Calculated properties

1. Σ3 (111)[1-10] symmetric tilt grain boundary in bcc Mo, pulled along its normal at 0 K with the lateral lattice held, 30-site bicrystal 4.5 Å across at its narrowest with boundaries 14 Å apart, 520 eV cutoff, strain counted from the clean bicrystal's length, tension positive: DFT (r2SCAN) normal stress σn (ε = 18%) 35.0 GPa, normal stress σn (ε = 21%) 37.5 GPa, normal stress σn (ε = 21.75%) 38.0 GPa
2. substitutional lead impurity at the Σ5 (310)[001] symmetric tilt grain boundary in face-centered cubic copper, one Pb atom per 0.20 nm² of boundary, pulled along its normal at 0 K with the lateral lattice held, 40-site bicrystal 3.6 Å across at its narrowest with boundaries 12 Å apart, strain counted from the clean bicrystal's length, tension positive: DFT-PBEsol (remark: not fully relaxed) normal stress σn (ε = 21%) 8.6 GPa
3. Σ = 9 (114) symmetric tilt boundary about [1-10] in bcc tungsten decorated with interstitial phosphorus, one P atom per 0.21 nm² of boundary, pulled along its normal at 0 K with the lateral lattice held, 34-site bicrystal 4.5 Å across at its narrowest with boundaries 13 Å apart, strain counted from the clean bicrystal's length, tension positive: DFT-PBEsol normal stress σn (ε = 14.25%) 29.9 GPa
4. Σ5 (210)[001] symmetric tilt grain boundary in fcc Al, pulled along its normal at 0 K with the lateral lattice held, 32-site bicrystal 4.0 Å across at its narrowest with boundaries 15 Å apart, 450 eV cutoff, strain counted from the clean bicrystal's length, tension positive: DFT (r2SCAN) normal stress σn (ε = 0%) -0.2 GPa, normal stress σn (ε = 3%) 3.2 GPa, normal stress σn (ε = 6%) 6.1 GPa, normal stress σn (ε = 9%) 8.4 GPa, normal stress σn (ε = 12%) 9.5 GPa, normal stress σn (ε = 15%) 10.3 GPa